| formula | case | method | remark | Hirshfeld (stockholder) charge of ruthenium in the product [e] |
|---|---|---|---|---|
| gas-phase reaction Ru(dmbd)(CO)2 + Si(NH2)(OSiH3)3 → RuH(NHSi(OSiH3)3)(dmbd)(CO)2 | second reactant: a molecular model of an amino group on oxide; surface modeled: silicon oxynitride; dmbd: 2,3-dimethylbutadiene | ωB97X-D3(BJ) | - | 0.33 |
| oxidative addition reaction Ru(CH₂CHCH₂)₂ + SiH₂Cl₂ → RuH(CH₂CHCH₂)₂(SiHCl₂) in the gas phase | - | ωB97X-D3(BJ) | - | 0.32 |
| gas-phase oxidative addition Ru(chd)(CO)2 + H2 → RuH2(chd)(CO)2 | chd: 1,3-cyclohexadiene | ωB97X-D3(BJ) | a species has a lower, rearranged form; the path may end in a higher isomer of the product | 0.27 |
| gas-phase oxidative insertion of Ru(tmm)(CO)₂ into SiH₂Cl₂ to form RuH(SiHCl₂)(tmm)(CO)₂ | tmm: trimethylenemethane | ωB97X-D3(BJ) | a species has a lower, rearranged form; the bond is only partly broken in the product | 0.28 |